According to r²SCAN, Ti on Ni's site at the antiphase boundary on (110) in NiAl (Pm-3m) (with a shift of 1/2[1-11], after sliding sideways from the ideal structure) (remark: not checked against measurements) has a segregation energy (on the site nearest the fault plane, negative if bound) of -0.580 eV.
According to HSE06 on r2SCAN geometries (VASP), Li in an interstitial site at the coherent twin boundary with (111) twin plane in gallium arsenide (F-43m) (a rotation twin, charge +1) (remark: not checked against measurements; uncertain by about 0.005 eV from the potential step across the fault) has a segregation energy (on the lowest site in the fault, negative if bound, from the side of the polar fault on which the guest's energy is lower) of -0.007 eV.
According to PBEsol on r2SCAN geometries, Li substituting for Mo at the unstable stacking fault for 1/2[11-1] slip on (112) in molybdenum (Im-3m) (remark: not checked against measurements) has a segregation energy (on the site nearest the fault plane, negative if bound) of -0.459 eV.
According to RPBE on rescaled rev-vdW-DF2 geometries, the Cl_Si defect 0.6 Å beneath the Co/Si-terminated (100) surface of CoSi (Cl relaxes off the site) (remark: the same calculation in rev-vdW-DF2 missed its lab check on pure metals; reference state: run without spin, though it may be magnetic) has a segregation energy (from the like site 4.4 Å deep, negative if this site is favored) of -3.88 eV.
According to PBEsol on rescaled r2SCAN geometries (VASP), Tl_Ga at the (110) APB in gallium phosphide (F-43m) (after sliding sideways from the ideal structure, charge 0) (remark: not checked against measurements; the reference site may not be converged) has a segregation energy (on the site nearest the fault plane, negative if bound) of -0.238 eV.
At the r²SCAN level, Ca on Zn's site at the inversion domain boundary of the type IDB* on (10-10) in ZnO (P63mc) (charge 0) (remark: not checked against measurements) shows a segregation energy (on the site nearest the fault plane, negative if bound) of -0.092 eV.
According to HSE06 on r2SCAN geometries, Fe on Zn's site at the coherent twin boundary on (111) in ZnSe (F-43m) (a rotation twin, charge +1) (remark: not checked against measurements) has a segregation energy (on the site nearest the fault plane, negative if bound, from the side of the polar fault on which the guest's energy is lower) of -0.001 eV.
At the RPBE on r2SCAN geometries level, Ga on Cu's site at the intrinsic stacking fault on (111) in Cu (Fm-3m) (remark: not checked against measurements) shows a segregation energy (on the site nearest the fault plane, negative if bound) of -0.048 eV.
At the RPBE on rescaled rev-vdW-DF2 geometries level, substitutional Nb at the Ti site 1.8 Å below the Si-terminated C54-TiSi₂(111) surface (axes a < b < c) (remark: the same calculation in rev-vdW-DF2 missed its lab check on pure metals; the clean surface is partly reconstructed; reference state: run without spin, though it may be magnetic) shows a segregation energy (from the like site 4.7 Å deep, negative if this site is favored) of 0.12 eV.
At the r²SCAN level, Si-site Ga at a (110) planar stacking fault (SF) in tungsten disilicide (I4/mmm) (with a shift of 1/4[1-11]) (remark: not checked against measurements) shows a segregation energy (on the site nearest the fault plane, negative if bound) of -0.147 eV.
At the PBEsol on r2SCAN geometries level, Ca on Al's site at the top of the slip by 1/6[11-2] on (111) in Al (Fm-3m) (remark: not checked against measurements) shows a segregation energy (on the site nearest the fault plane, negative if bound) of -0.268 eV.
At the r²SCAN level, P substituting for W at the unstable stacking fault for 1/2[11-1] slip on (112) in tungsten (Im-3m) (remark: not checked against measurements) shows a segregation energy (on the site nearest the fault plane, negative if bound) of -1.854 eV.
At the HSE06 on r2SCAN geometries (VASP) level, S on C's site at the stacking fault (4,1) on (0001) in SiC (P63mc) (4H polytype, Zhdanov numbers counted towards the Si face, charge 0) (remark: not checked against measurements; the charge may not stay on the guest; a lower structure may be missing) shows a segregation energy (on the site nearest the fault plane, negative if bound, from the bulk's hexagonal site) of -0.579 eV and a segregation energy (on the lowest site near the fault, negative if bound, from the bulk's hexagonal site) of -0.592 eV.
According to r²SCAN, W substituting for Pt at the (111) coherent twin boundary in platinum (Fm-3m) (remark: not checked against measurements; the reference site may not be converged) has a segregation energy (on the site nearest the fault plane, negative if bound) of -0.063 eV.
According to PBEsol on r2SCAN geometries, Ta substituting for Ru at the unstable stacking fault for 1/3[1-100] slip on (0001) in ruthenium (P6₃/mmc) (remark: not checked against measurements) has a segregation energy (on the site nearest the fault plane, negative if bound) of -0.367 eV.
According to r2SCAN (VASP), As substituting for Ge at the (111) coherent twin boundary in germanium (Fd-3m) (charge +1) (remark: not checked against measurements) has a segregation energy (on the site nearest the fault plane, negative if bound) of -0.031 eV.
At the HSE06 on r2SCAN geometries (VASP) level, Y substituting for In at the (111) coherent twin boundary in indium phosphide (F-43m) (a rotation twin, charge 0) (remark: not checked against measurements) shows a segregation energy (on the site nearest the fault plane, negative if bound) of -0.042 eV and a segregation energy (on the lowest site near the fault, negative if bound) of -0.049 eV.
At the BEEF-vdW on rescaled rev-vdW-DF2 geometries level, P substituting for one Ta atom at a depth of 3.3 Å in Si-terminated TaSi₂(10-12) (P relaxes off the site) (remark: the same calculation in rev-vdW-DF2 missed its lab check on pure metals; metastable, as a structure with a displaced host atom lies lower; reference state: metastable, as a structure with a displaced host atom lies lower) shows a segregation energy (from the like site 4.2 Å deep, negative if this site is favored) of -0.52 eV.
At the HSE06 on r2SCAN geometries level, Sc_Al at the (0001) I2 stacking fault in aluminum nitride (P6₃mc) (charge 0) (remark: not checked against measurements) shows a segregation energy (on the site nearest the fault plane, negative if bound) of 0.068 eV and a segregation energy (on the lowest site near the fault, negative if bound) of -0.021 eV.
At the HSE06 on r2SCAN geometries level, Li interstitial at the (0001) I1 stacking fault in gallium nitride (P6₃mc) (charge +1) (remark: not checked against measurements) shows a segregation energy (on the lowest site in the fault, negative if bound, from the side of the polar fault on which the guest's energy is lower) of -0.284 eV.
According to HSE06 on r2SCAN geometries, Zn substituting for B at the (111) coherent twin boundary in boron nitride (F-43m) (a rotation twin, charge -1) (remark: not checked against measurements) has a segregation energy (on the site nearest the fault plane, negative if bound, from the side of the polar fault on which the guest's energy is lower) of -0.148 eV.
At the RPBE on r2SCAN geometries level, Rh on Ti's site at the I2 stacking fault on (0001) in Ti (P63/mmc) (remark: not checked against measurements) shows a segregation energy (on the site nearest the fault plane, negative if bound) of -0.081 eV and a segregation energy (on the lowest site near the fault, negative if bound) of -0.172 eV.
At the RPBE on rescaled r2SCAN geometries (VASP) level, Ga_Sc at the (111) APB in scandium trialuminide (Pm-3m) (with a shift of 1/2[1-10]) (remark: not checked against measurements; the reference site may not be converged) shows a segregation energy (on the site nearest the fault plane, negative if bound) of -0.621 eV.
At the r2SCAN (VASP) level, the Fe interstitial at an extrinsic (111) SF in silicon (Fd-3m) (charge 0) (remark: not checked against measurements) shows a segregation energy (on the lowest site in or beside the fault, negative if bound) of -0.003 eV.
According to RPBE on r2SCAN geometries, Fe on Zr's site at the I2 stacking fault on (0001) in Zr (P63/mmc) (remark: not checked against measurements) has a segregation energy (on the site nearest the fault plane, negative if bound) of -0.080 eV and a segregation energy (on the lowest site near the fault, negative if bound) of -0.108 eV.
At the RPBE on r2SCAN geometries level, Si on Au's site at the top of the slip by 1/6[11-2] on (111) in Au (Fm-3m) (remark: not checked against measurements) shows a segregation energy (on the site nearest the fault plane, negative if bound) of -0.073 eV.
According to RPBE on r2SCAN geometries, Zr substituting for Ag at the unstable stacking fault for 1/6[11-2] slip on (111) in silver (Fm-3m) (remark: not checked against measurements) has a segregation energy (on the site nearest the fault plane, negative if bound) of 0.013 eV and a segregation energy (on the lowest site near the fault, negative if bound) of 0.000 eV.
According to r²SCAN, Si_As at the (110) APB in indium arsenide (F-43m) (after sliding sideways from the ideal structure, charge -1) (remark: not checked against measurements) has a segregation energy (on the site nearest the fault plane, negative if bound) of -0.462 eV.
According to RPBE on rescaled rev-vdW-DF2 geometries, Ru substituting for one Sc atom in the outermost atomic layer of Sc-terminated ScSi(010) (axes c < a < b) (remark: the same calculation in rev-vdW-DF2 missed its lab check on pure metals; reference state: run without spin, though it may be magnetic) has a segregation energy (from the like site 4.8 Å deep, negative if this site is favored) of -0.50 eV.
According to r2SCAN+rVV10 on rescaled rev-vdW-DF2 geometries, Si in place of one Ir atom 0.8 Å below the Si-terminated IrSi(011) surface (axes b < a < c) (remark: the same calculation in rev-vdW-DF2 missed its lab check on pure metals; metastable, as the impurity lies lower away from the site; reference state: a whole plane shifted sideways, so it may depend on the slab's size) has a segregation energy (from the like site 3.5 Å deep, negative if this site is favored) of -0.41 eV.
According to HSE06 on r2SCAN geometries, Be_Cd at the (0001) I2 stacking fault in cadmium sulfide (P6₃mc) (charge 0) (remark: not checked against measurements) has a segregation energy (on the site nearest the fault plane, negative if bound) of -0.003 eV and a segregation energy (on the lowest site near the fault, negative if bound) of -0.014 eV.
At the RPBE on r2SCAN geometries level, Ta substituting for Nb at the unstable stacking fault for 1/2[1-11] slip on (110) in niobium (Im-3m) (remark: not checked against measurements) shows a segregation energy (on the site nearest the fault plane, negative if bound) of 0.017 eV and a segregation energy (on the lowest site near the fault, negative if bound) of -0.005 eV.